Crystal; Space group; System; Functional; Remark; Result
zinc blende SiC; -; platinum incorporated on the carbon sublattice (Pt_C), neutral, defect concentration 1 × 10²⁰ cm⁻³; r2SCAN + T-matrix and Boltzmann transport; this method missed its lab check; "mean phonon-defect scattering rate τ⁻¹ at a frequency of 2 THz 7.3 ns⁻¹; mean phonon-defect scattering rate τ⁻¹ at a frequency of 3 THz 610 ns⁻¹; mean phonon-defect scattering rate τ⁻¹ at a frequency of 4 THz 200 ns⁻¹; mean phonon-defect scattering rate τ⁻¹ at a frequency of 6 THz 67 ns⁻¹; mean phonon-defect scattering rate τ⁻¹ at a frequency of 8 THz 110 ns⁻¹; mean phonon-defect scattering rate τ⁻¹ at a frequency of 12 THz 130 ns⁻¹"
MoO2(HBr)(NH) adsorbed on Mo/N-terminated β-Mo2N(001); -; -; rev-vdW-DF2; "this method missed its lab check; some starts fell apart, so it may be short-lived"; ΔEf (vs. Mo(s), HBr(g), NH3(g), H2O(g), H2(g)) -2.80 eV
pristine TiN(100); -; "bis(ethylcyclopentadienyl)ruthenium adsorbed on a full inhibitor layer of acetylacetone (enol) (bound by Hacac → C5H7O2* + ½ H2; 3.4 per nm²), less one molecule per cell,, 1.78 nm² supercell"; transition-state theory on r2SCAN+rVV10; "not checked against measurements; its electronic state is in doubt; with estimated vibrations"; log10 of the rate constant for non-dissociative desorption in s⁻¹ at 150 °C 12.1
Ru(0001)-(2×2) with 0.25 ML of O in hcp sites; -; "surface Ru atom (bonded to H and 9 Ru, and to Si of the adsorbate; 1.2 Å below the adsorbate-free surface's top heavy atom; one of 2 alike) beside reacted SiH3 (split into SiH2 (on O and Ru) and H (on Ru)), coverage = 0.99/nm2"; RPBE ΔSCF on r2SCAN+rVV10 geometries; "its lab check passed, but had no case like this; other products may be lower"; "Fermi-referenced Ru 3d5/2 XPS binding energy calibrated to a single measured peak 279.74 eV; Ru 3d5/2 core-level shift with respect to the substrate line -0.26 eV"
the gas-phase dissociation HfCl4(PH3) → HfCl4 + PH3; -; -; ωB97M-V//ωB97X-D3(BJ); not checked against measurements; bond strength (BDE, 0 K) 0.37 eV
cubic SrTiO3; Pm-3m; tantalum interstitial (Ta_i); r2SCAN; "the spin is unsure; a lower state may be missing"; "number of unpaired electrons in the +5 charge state 0.0; number of unpaired electrons in the +4 charge state 1"
amorphous Ga-Zn oxide (Ga:Zn = 2:1); -; "O atom (bonded to 2 Ga; 2.81 Å from the defect) at an O vacancy (charge 0; the missing O was bonded to 3 Ga; nearest metals Ga at 1.6 Å, Ga at 1.7 Å, Ga at 2.4 Å, Ga at 2.8 Å and Zn at 3.1 Å)"; HSE06 on r2SCAN geometries; "such values missed their lab check; a learned potential made the glass; includes a lasting rearrangement of the glass"; electric quadrupole coupling constant C_Q of the O-17 nucleus -5.39 MHz
amorphous SiO2 surface bearing 4.1 OH groups per nm²; -; "reaction O-H* + HfCl4 → O-HfCl3* + HCl at a full inhibitor layer of butylphosphonic acid (bound by BuPO3H2 + OH* → PC4H10O3* + H2O; 3.4 per nm²), 1.45 nm² supercell"; rev-vdW-DF2//r2SCAN+rVV10; "not checked against measurements; one patch of a glass that a learned potential made; the separated products may be too high; the slab has a lower form"; reaction energy to the fully separated products, referenced to the separated reactants 0.14 eV
antipolar Pbca Hf0.5Zr0.5O2 with a cation-site Sn fraction of 6.25% and an uncompensated O-site vacancy fraction of 3.12%; -; σ = 0, single SQS configuration, Hf15Zr15Sn2O62; HSE06 on r2SCAN+rVV10 geometries; not checked against measurements; ΔE vs. Pca2_1 -3.6 meV per formula unit
the gas-phase ion-pair formation e⁻ + FeCl2(CO) → FeCl(CO)⁺ + Cl⁻ + e⁻; -; -; ωB97M-V//ωB97X-D3(BJ); not checked against measurements; thermodynamic threshold (T = 0 K) 8.16 eV
HNMe2 adsorbed on β-Si3N4(0001) with 6.0 OH and 6.0 NH per nm²; -; intact molecule, surface coverage 0.67 nm^-2; r2SCAN+rVV10; the surface is metastable, as it has a lower form; "total Bader charge summed over the adsorbate atoms, net of nuclear charge 0.11 e; change in vacuum level on adsorption -0.64 eV"
O vacancy holding two H in amorphous Ga-Zn oxide (Ga:Zn = 1:1); -; -; HISS; "a learned potential made the glass; not checked against measurements"; "site-to-site standard deviation of the H incorporation energy into the vacancy from H2 gas, per H, q = 0 (empty) and q = 0 (filled), EF at the CBM 0.29 eV; site-to-site standard deviation of the H incorporation energy into the vacancy from H2 gas, per H, q = +2 (empty) and q = 0 (filled), EF at the CBM 0.36 eV"
the reaction Co(iPr-amd)2* → Co(iPr-amd)* + iPr-amd* on Al/Co-terminated CoAl(110); -; iPr-amd: N,N'-diisopropylacetamidinate; harmonic transition-state theory on optB88-vdW//rev-vdW-DF2; "the same calculation in rev-vdW-DF2 missed its lab check on barriers; the saddle has no imaginary mode on a rigid slab; the program warned about an electronic state; DFT didn't follow the whole path"; log10 of the reactive sticking probability at 300 °C 0.0
O(2×1)/Mo(110) with threefold-hollow adsorption at θ_O = 0.5; -; "C atom (bonded to H and 2 C; one of 4 alike) of intact adsorbed benzotriazole, coverage = 0.89/nm2"; PBEsol ΔSCF on r2SCAN+rVV10 geometries; not checked against measurements; core-level C 1s binding-energy shift (relative to C bonded to H and 2 C in gaseous benzotriazole, 1.38 and 1.40 Å from its heavy neighbours, after adding the adsorbate-free surface's work function) -1.18 eV
clean (010) facet of β-Ga2O3; -; reaction Ga* + 3 CH3COOH(g) → Ga vacancy holding 3 H + Ga(CH3COO)3(g) at a top Ga atom (originally bonded to 3 O), 1.37 nm² surface cell; rev-vdW-DF2//r2SCAN+rVV10; "r2SCAN+rVV10 missed its lab check on which materials etch; the surface is metastable, as it has a lower form"; overall reaction energy per atom removed -3.28 eV
Cu diffusion along the Σ9 (221)[1-10] symmetric tilt grain boundary in fcc Al; -; -; PBEsol; the same calculation in r2SCAN missed its lab check; segregation energy from the Al lattice interior, most stable bulk site as reference (negative = stable segregation) -0.40 eV
ZnS; P63mc; extrinsic stacking fault on (0001), repeated every 53 Å; TASK on r2SCAN geometries; not checked against measurements; calculated band gap of the perfect crystal 4.000 eV
amorphous InGaZnO4 of low density (4.75 g/cm³); -; "H atom (neighbours Ga at 1.59 Å (which has 3 O), In at 2.25 Å (4 O); nearest O at 2.66 and 2.77 Å) at an O vacancy holding one H (charge 0; as H on metal; the missing O was bonded to 2 In and 1 Ga; nearest metals Ga at 1.6 Å, In at 2.3 Å, In at 3.2 Å, Ga at 3.3 Å and In at 3.6 Å)"; LAK on r2SCAN geometries; "a learned potential made the glass; this form is never the stable one in HSE06"; site-projected s spin magnetisation (PAW sphere) 0.002 electrons
elementary step *NO → *N + *O on the Al/Sc-terminated (111) surface of Al3Sc; -; -; harmonic transition-state theory on rev-vdW-DF2; this method missed its lab check on barriers; "decadic logarithm of the forward rate coefficient in s⁻¹ at 200 °C 11.1; decadic logarithm of the forward rate coefficient in s⁻¹ at 300 °C 11.5; decadic logarithm of the forward rate coefficient in s⁻¹ at 400 °C 11.8; log10 of the reverse rate constant in s⁻¹ at 300 °C, per site at unit coverages -19.3"
In2 cluster on Co(0001); -; lowest-energy geometry found, no chemical reaction with the support; r2SCAN+rVV10; this method missed its lab check; "island binding energy per atom with respect to well-separated adatoms (> 0 if bound) 0.02 eV; energy required to detach a single atom from the cluster onto the bare surface as an isolated adatom 0.03 eV; average binding energy per atom of the supported cluster, free-atom reference (positive = bound) 3.22 eV"
Cu(100) with one Cu atom 5.4 Å below the surface replaced by Cl; -; -; rev-vdW-DF2; -; "h_Cl above the clean-surface top atomic plane -5.28 angstrom; distance of Cl from the ideal lattice position 0.08 angstrom; Cl–Cu nearest-neighbour distance 2.59 angstrom; Cl Bader charge -0.55 e; maximum displacement of the host atoms 0.17 angstrom"
charge-compensated Sr-doped tetragonal HfO2 (P42/nmc) with Sr on 3.12% of cation sites and vacancies on 1.56% of O sites; -; -3% biaxial strain relative to the polar phase's (001) plane, lowest-energy orientation for this phase, one Hf31SrO63 SQS cell; r2SCAN+rVV10; "not checked against measurements; the tetragonal cell is distorted, and is tetragonal only on average"; tr(ε∞)/3 4.70
tetragonal BaTiO3; -; arsenic interstitial (As_i); DD-RSH-CAM; "the perfect host is probably unstable at 0 K; this charge state isn't settled"; "As–O nearest-neighbour bond length for charge +5 1.71 angstrom; As–O nearest-neighbour bond length for charge +4 1.78 angstrom; As–O nearest-neighbour bond length for charge +3 1.87 angstrom; As–O nearest-neighbour bond length for charge -1 1.75 angstrom"
H-terminated Si(001)-(2×1) except at the reaction site; -; "reaction C2H4(g) → C2H4* (addition to dangling bonds; one C atom bonds to each site) at the two atoms of one dimer (bare Si and bare Si), 2.36 nm² surface cell"; transition-state theory on RPBE//r2SCAN+rVV10; r2SCAN+rVV10 missed its lab check on barriers; "log rate (base 10, s⁻¹ per free site) with the gas at 1 Torr as the initial state, at 400 °C 1.5; log rate (base 10, s⁻¹ per free site) with the gas at 1 Torr as the initial state, at 600 °C 1.7; log rate (base 10, s⁻¹ per free site) with the gas at 1 Torr as the initial state, at 800 °C 1.8; log rate (base 10, s⁻¹ per free site) with the gas at 1 Torr as the initial state, at 1000 °C 1.9"
amorphous In-Ga-Zn oxide (In:Ga:Zn = 5:1:3); -; "O atom (bonded to 2 In and 1 Ga; 1.73 Å from the defect) at an O vacancy holding two H (charge +2; as one H on metal and a hydroxyl; the missing O was bonded to 2 In and 1 Zn; nearest metals In at 2.0 Å, In at 2.1 Å, Zn at 2.3 Å, In at 3.2 Å and Zn at 3.3 Å)"; r2SCAN; "such values missed their lab check; a learned potential made the glass"; "electric quadrupole coupling constant C_Q of the O-17 nucleus 3.10 MHz; quadrupolar asymmetry parameter ηQ 0.62"
anatase polymorph of TiO2 with 3 Ga and 3 Ta incorporated substitutionally at Ti sites for every 8 formula units; -; single SQS, zero stress, space group P1; r2SCAN+rVV10; not checked against measurements; "average bond length at the Ta sites 1.964 angstrom; shortest Ta–X bond (X = any bonded atom) 1.820 angstrom; effective number of neighbours coordinating tantalum 5.7; maximum tantalum offset with respect to its site in the ideal structure 0.14 angstrom; average bond length at the Ti sites 1.935 angstrom; shortest Ti–X bond (X = any bonded atom) 1.764 angstrom"
Si-doped polar orthorhombic Hf0.5Zr0.5O2 (Pca2₁) with Si on 9.38% of cation sites; -; stress-free, single Zr15Hf14Si3O64 special quasirandom structure, collective polarization reversal through the nonpolar tetragonal intermediate; HSE06 on r2SCAN+rVV10 geometries; "not checked against measurements; the tetragonal structure is distorted; the reversed state isn't stable"; Eb to reach the tetragonal phase 3.8 meV per formula unit
gaseous borane (BH3); -; B atom (bonded to 3 H), one molecule in free space; r2SCAN on r2SCAN+rVV10 geometries; -; "Bader charge on B in the ground state 1.85 e; net Bader charge of the core-ionized boron atom, core-hole charge included 0.08 e"
the Σ3 (441)/(225)[1-10] asymmetric tilt grain boundary in bcc W; -; -; RPBE; not checked against measurements; separation work 4.66 J/m2
HfO2; Pca21; vacancy of O, in its lowest form at each charge; HSE06; "the supercell may bias an open shell's anisotropy; its two charges lie on unlike sites or axes; not checked against measurements"; "(+1/0) charge transition level above the VBM at -1.5% hydrostatic volume change 3.859 eV; (+1/0) charge transition level above the VBM at +1.5% hydrostatic volume change 3.906 eV; defect level E(+1/0) − Ev, (001) biaxial strain of -2% 3.912 eV; CTL (+1/0) referenced to the valence band edge at -1% strain, uniaxial loading along [100] 3.871 eV; CTL (+1/0) referenced to the valence band edge at +1% strain, uniaxial loading along [100] 3.890 eV"
w-AlN:B with B at 8.33% of cation sites; -; stress-free, one Al44B4N48 SQS, homogeneous ferroelectric reversal along the path through the layered-hexagonal nonpolar reference; r2SCAN+rVV10; -; "transition-state cell volume normalised by the number of cation sites 19.03 Å^3; saddle-point c/a ratio 1.338; calculated electronic band gap (at the transition state) 3.7 eV"
rhombohedral LiSnS2; R-3m; r2SCAN-relaxed structure; r2SCAN with spin–orbit coupling; the lattice has imaginary phonons at 295 K in one or more functionals; "a-axis ρ₀λ figure of merit in the constant-mean-free-path approximation 19.1 ×10⁻¹⁶ Ω m²; resistivity–mean free path product for transport along c, constant-λ approximation 23.6 ×10⁻¹⁶ Ω m²; resistivity scaling figure of merit ρλ (constant-λ approximation, from orientation-averaged σ) 20.4 ×10⁻¹⁶ Ω m²"